Calculated properties

According to r2SCAN+rVV10, IrTe3 (P21/c) has a shear modulus of 46 GPa and a Young's modulus of 114 GPa.
According to r²SCAN, YScTe₂S₂ (P1, #1) has a shear modulus of 25 GPa and a Young's modulus of 62 GPa.